First-principles data

At the HSE06 level, titanium substituting for tungsten in a free-standing 2H Janus WSSe single layer (remark: such sites, shapes and spins missed their lab check) shows a Bader charge of the Ti atom (charge -1) of 1.65 e, a net spin moment (charge -2) of 0.0 μB, a distance from the Ti atom to its nearest neighbour, S (charge -2) of 2.41 Å and a Bader charge of the Ti atom (charge -2) of 1.64 e.

According to rev-vdW-DF2, CH3 adsorbed on the (110) face of molybdenum with an existing adlayer of 2.3 acac/nm² (1.75 nm² cell, acac: acetylacetonate) (remark: this method missed its lab check on clean surfaces; the layer has a lower arrangement that the search missed; the clean surface's cell may differ in width) has a change in adsorption energy from the clean surface (positive if weaker) of 0.07 eV.

According to PBEsol on r2SCAN geometries, rhodium diffusion via vacancies in CMo2 (Pbcn) (Mo-site substitution plus Mo vacancy, a < c < b cell convention) (remark: not checked against measurements) has a solute-vacancy binding energy (positive if they attract) of 0.44 eV.

According to PBEsol ΔSCF on r2SCAN+rVV10 geometries, a C atom (bonded to H, C and N; C-C 1.36 Å, C-N 1.38 Å) of intact adsorbed pyrrole on unpassivated germanium (100) in the p(2×2) tilted-dimer structure (surface coverage 0.78 nm⁻²) (remark: less sure, as electrons probably drifted into a level that the hole pulls down) has a core-level C 1s binding energy (from the vacuum level of the adsorbate-free surface, calibrated to one measured line) of 290.35 eV.

At the r2SCAN level, an In atom (bonded to 4 O and 1 H; to 4 O without the defect; 2.02 Å from the defect) at interstitial H (charge -1; as H on metal; nearest metals In at 2.0 Å, In at 2.0 Å, Ga at 2.6 Å, Zn at 3.2 Å and In at 3.3 Å) in amorphous indium gallium zinc oxide with an atomic ratio of In:Ga:Zn = 2:3:1 (remark: such values missed their lab check, which had only other elements; a learned potential made the glass; usually not the lowest form at this charge) shows a quadrupole coupling C_Q of ¹¹⁵In of -270 MHz and a field-gradient asymmetry η of 0.45.

According to r2SCAN+rVV10//rev-vdW-DF2, the reaction IrCp(CO)2* + O* → IrCp(CO)* + CO2* on Ir(111) precovered with 7.4 O per nm² (in-plane cell area 1.61 nm²) (remark: the same calculation in rev-vdW-DF2 missed its lab check on clean surfaces' barriers; the barrier may be far too high, as the path may not begin at the reactant's lowest pose) has an activation barrier from the separately adsorbed reactants of 1.23 eV.

At the RPBE//rev-vdW-DF2 level, the surface step SiH3CH3* → CH3* + SiH3* on Si-terminated C54-TiSi2(111) with a preadsorbed I coverage of 5.9 nm⁻² (in-plane cell area 1.36 nm²) (remark: the layer has a lower arrangement that the search missed; DFT didn't follow the whole path; it binds differently on the clean surface) shows an energy of the transition state less that on the clean surface, both relative to the gas of 1.60 eV.

At the rev-vdW-DF2 level, an ordered monolayer of the carboxylic acid C7H5F9O2 (R-COOH → RCOO* + ½ H2, R = 1H,1H,2H,2H-perfluorohexyl) on (111) face of bare gold (3.43 molecules/nm², 1 per cell) (remark: without the herringbone reconstruction) shows a number of gauche bonds in the tails of 0 per cell, a mean number of bonds to the surface of 2 per molecule and a mean bond length from the molecule's O to the surface's Au of 2.25 Å.

At the r2SCAN+rVV10 level, the reaction Ta-O-H* + SiH(NMe2)3 → Ta-O-SiH(NMe2)2* + HNMe2 (next cycle's ligand exchange; following O-H* + TaCl5 → O-TaCl4* + HCl and then O-TaCl4* + H2O → O-TaCl3(OH)* + HCl and then O-TaCl3(OH)* + H2O → O-TaCl2(OH)2* + HCl and then O-TaCl2(OH)2* + H2O → O-TaCl(OH)3* + HCl and then O-TaCl(OH)3* + H2O → O-Ta(OH)4* + HCl; the grafted Ta is bonded to one O and one OH of the surface) on α-cristobalite SiO2(101) with 4.9 single silanols per nm² (1.63 nm² cell) shows a zero-point correction to the adsorption energy before reaction of 0.03 eV and a zero-point correction to the reaction energy (from the separated reactants to the separated products) of 0.03 eV.

According to r2SCAN+rVV10, the reaction HF(g) → HF(surface, split or whole) on AlN(0001), with NH2 on three in four of the top Al atoms and NH3 on the rest, after adsorbing 2.0 HF per nm² (1.00 nm² cell) (remark: not checked against measurements; the polar slab has an unscreened field) has a mean reaction energy (from zero up to this coverage) of -1.85 eV and a mean reaction energy (from 1.0 per nm² up to this coverage) of -1.80 eV.

At the r2SCAN level, a single Cl atom inserted into amorphous Ru72B28 (mean across supercells) (remark: not checked against measurements; a most stable site has a host atom moved to another place, and a lower one may have been missed; a site's energy may be too low, if the glass itself settled; a cell of the glass isn't fully settled; a learned potential made the glass) shows a zero-point correction to the solution energy at the most stable site (from Cl2 gas) of 0.04 eV.

At the r2SCAN level, interstitial Be at the Ga core of the 90° Shockley partial in GaSb (F-43m) (Burgers vector 1/6⟨112⟩, line along ⟨110⟩, glide plane (111), core structure: glide set, with the double-period reconstruction, one defect per 17.3 Å of line) (remark: not checked against measurements) shows a transition level above the bulk valence band (+2/0, at the core) of 0.16 eV.

According to PBEsol on HSE06 geometries, an Au(Si)-Li(i) pair in diamond cubic Si (Fd-3m) (charge -1, spin 1/2, about C1 symmetry, nucleus: Si with 4 Si at 2.33 to 2.36 Å, 5.92 Å from the atom with the most spin) has a net spin on the atom (in its Voronoi cell) of 0.025 electrons.

According to r2SCAN, the (60-61) twin grain boundary in WC-structure TaN (remark: not checked against measurements; a lower structure may exist) has a work of separation of 3.89 J/m².

According to HSE06 on r2SCAN geometries, an O atom (bonded to 2 In and 2 Zn at 1.98 to 2.35 Å) in amorphous In-Ga-Zn oxide (In:Ga:Zn = 5:1:6) (defect-free, quenched sample 7) (remark: such values missed their lab check; a learned potential made the glass) has a quadrupole coupling C_Q of ¹⁷O of 2.37 MHz.

At the optB88-vdW//rev-vdW-DF2 level, the elementary step SiHCl3* → SiHCl2* + Cl* on NiSi2(111) (Si termination) with CH2CHCH2 pre-adsorbed at 5.2 per nm² (in-plane cell area 1.15 nm²) (remark: the same calculation in rev-vdW-DF2 missed its lab check on clean surfaces' barriers; the surface itself rearranges; the layer has a lower arrangement that the search missed; the search may have missed a lower arrangement of the layer; the barrier may be too low, as DFT didn't follow the whole path) shows an activation barrier from the adsorbed reactant of 2.04 eV and a reverse activation barrier from the separately adsorbed products of 1.89 eV.

According to RPBE at r2SCAN's lattice, a B(Ga)-Sn(Ga) pair in wurtzite GaN (charge +1, C1 symmetry, local vibrational mode: the 3rd highest of 7) (remark: may lie within the host's longitudinal optical band) has a harmonic wavenumber of 747 cm-1.

According to r2SCAN, a Ge(Si)-H(i) pair in 4H-CSi (P6_3mc) (quasi-cubic (k) Si site, total magnetic moment 0 μB for q = +1 and 1 μB for q = 0, metastable configuration for q = +1) (remark: a lower electronic state was found; one charge is never the lowest (negative U); such values missed their lab check) has a relaxation energy (charge +1, from the geometry of charge 0) of 2.36 eV.

According to harmonic transition-state theory on rev-vdW-DF2, AlF3(ads) → AlF2(ads) + F(ads) on RuAl(110) with mixed Al/Ru termination (remark: this method missed its lab check on barriers) has a log10 of the forward rate constant in s⁻¹ (200 °C) of 7.0, a log10 of the forward rate constant in s⁻¹ (300 °C) of 8.1, a log10 of the forward rate constant in s⁻¹ (400 °C) of 8.8, a log10 of the backward rate constant in s⁻¹ (300 °C, per site at unit coverages) of 11.0 and a log10 of the reaction probability per collision from the gas (300 °C) of 0.0.

According to r2SCAN, the point defect Ar(i) in m-O2Zr (remark: this charge state isn't settled) has a distance from the Ar atom to its nearest neighbour, Zr (charge +4) of 2.56 Å.

According to r2SCAN-D4/SMD//B3LYP-D4, the aqueous cleavage of the Si-Si bond of SiHF-Si on an edge of a ten-atom silicon cage capped with H, as on a (100) face (a cluster model of silicon), by HF with H3O⁺ (associative mechanism, 3 additional explicit waters, preformed etchant complex at 1 mol/L) (remark: this method missed its lab check; in ωB97M-V/SMD it lies below a neighboring minimum, so is no barrier from that side) has a Gibbs energy of the first transition state relative to the separated reactants (Si-F forms and H transfer, 25 °C) of 50.1 kJ/mol.

According to r2SCAN, monoclinic (P21/c) Hf0.5Zr0.5O2 with Tb on 6.25% of the cation sites and compensating vacancies on 1.56% of the O sites (stress-free, one quasi-random Hf15Zr15Tb2O63 cell) (remark: not checked against measurements) has an energy relative to the polar Pca21 phase of -44.5 meV per formula unit.

According to PW6B95-D3(BJ)//ωB97X-D3(BJ), the gas-phase protolysis Co(tmeda)Cl2 + HN(CH3)2 → Co(N(CH3)2)(tmeda)Cl + HCl (tmeda: tetramethylethylenediamine) (remark: the same calculation in ωB97M-V missed its lab check on transition metals' reaction enthalpies) has a reaction enthalpy at 298 K of 131.9 kJ/mol.

According to r2SCAN+rVV10, the reaction SbH3(g) → SbH2* + H* (dissociative adsorption; SbH2 goes to the Ge atom and H to the Sn atom) at neighbouring atoms of two dimers in one row (bare Ge and bare Sn) on clean (001) surface of germanium with 2×1 periodicity (A = 2.56 nm² per surface cell) has a zero-point correction to the activation barrier (from the adsorbed state) of -0.08 eV, a zero-point correction to the transition-state energy (relative to the separated reactants) of -0.04 eV, a zero-point correction to the adsorption energy before reaction of 0.04 eV and a zero-point correction to the reaction energy (from the separated reactants to the product) of 0.03 eV.

At the ωB97M-V/C-PCM//B3LYP-D4 level, the aqueous cleavage of the Ge-Si bond of Ge(SiH3)(OH)2-SiH3 (a cluster model of SiGe) by HF (no further explicit waters, etchant at 1 mol/L, direct path with no adduct) (remark: this method missed its lab check; ωB97M-V's barriers for Ge and SiGe are far above those from measured etch rates) shows a Gibbs energy barrier at 25 °C (largest rise from the reactants or any minimum reached first) of 178.9 kJ/mol and a log10 of the Eyring rate per bond in s⁻¹ (25 °C, 1 mol/L of etchant) of -18.6.

At the rev-vdW-DF2 level, the band of the O-H stretch of OH bonded to three Y (2 modes per cell) at the reacting site before the step O-H* + MoO2Cl2 → O-MoO2Cl* + HCl on hydroxyl-terminated bixbyite Y2O3(111) with 3.1 bridging OH groups per square nanometer (in-plane cell area of 1.9 nm²) (remark: such values missed their lab check in r2SCAN+rVV10) shows a harmonic wavenumber (intensity-weighted mean) of 3687 cm-1.

At the r2SCAN level, h-BN-like ZnO with 8.33% Cd substitution on the cation sublattice, layers constrained to be planar (on a wurtzite-phase (0001) template at -3% epitaxial strain, single quasirandom Zn44Cd4O48 supercell) (remark: the same calculation in HSE06 missed its lab check) shows a computed band gap (counting any defect levels) of 1.03 eV.

At the r2SCAN+rVV10 level, a bilayer of boron phosphide on MoSSe (S-Mo-Se from the bottom) in AbA Ca stacking (sites lettered from the bottom, anions in capitals, strained to a common lattice) (remark: not checked against measurements) shows a valence band maximum relative to the vacuum above (at K) of -5.260 eV, a share of the valence band maximum on layer 1 from the bottom of 60 %, a share of the valence band maximum on layer 2 from the bottom of 40 %, a conduction band minimum relative to the vacuum above (at K) of -4.224 eV, a share of the conduction band minimum on layer 1 from the bottom of 5 % and a share of the conduction band minimum on layer 2 from the bottom of 95 %.

According to ωB97M-V/SMD//B3LYP-D4 with no outer waters, the aqueous conversion of [Zn(C6H12NO4)(H2O)2]⁺ (distorted octahedral, singlet, ligand bound by 2 alcohol OH, 1 amine N and 1 carboxyl O, protonated at coordinated alcohol O ×2) to [Zn(C6H12NO4)(H2O)]⁺ (trigonal bipyramidal, singlet, ligand bound by 2 alcohol OH, 1 amine N and 1 carboxyl O, protonated at coordinated alcohol O ×2) (balanced by liquid water; ligand, in any protonation state: bicinate) (remark: not checked against measurements) has a standard Gibbs energy change at 25 °C of 14.4 kJ/mol.

According to r2SCAN+rVV10, one N2 molecule in borosilicate glass with four B to 15 Si (modelled as Si30B8O72) (at one cell's bottleneck, in a ring of 9 Si, 1 B and 10 O atoms, centred 1.98 Å from the nearest atom of the undisturbed glass, closest contact N to B 2.50 Å) (remark: not checked against measurements; the glass is a bond-switching model) has a barrier to permeation (highest point of the easiest path through the glass, relative to the free gas) of 0.65 eV, a barrier to diffusion (highest point of the easiest path through the glass, relative to the lowest site) of 0.97 eV and a zero-point correction to the barrier to permeation of 0.05 eV.

According to ωB97M-V//ωB97X-D3(BJ), the gas-phase dissociative ionization e⁻ + MoO2Cl2(thf) → MoO2Cl(thf) + Cl⁺ + 2 e⁻ (thf: tetrahydrofuran) (remark: not checked against measurements) has a thermochemical threshold energy at 0 K of 16.25 eV.

According to r2SCAN, an O atom (bonded to 3 In and 1 Ga; 2.65 Å from the defect) at interstitial H (charge -1; as H on metal; nearest metals Zn at 1.9 Å, Ga at 2.0 Å, In at 2.1 Å, In at 3.1 Å and In at 3.1 Å) in amorphous In-Ga-Zn oxide (In:Ga:Zn = 10:1:1) (remark: such values missed their lab check; a learned potential made the glass; usually not the lowest form at this charge) has a quadrupole coupling C_Q of ¹⁷O of 2.10 MHz and a field-gradient asymmetry η of 0.88.